Computed values

[PBEsol] CuZnS2 (P3m1, #156), (0001)-plane biaxial strain: +1%: a = 3.705 angstrom, cell parameter along the c axis = 6.129 angstrom, density = 4.401 g/cm³, average nearest-neighbor distance = 2.268 angstrom, minimum distance from Zn to its nearest neighbors = 2.298 angstrom, first-shell Zn bond distance (max.) = 2.313 angstrom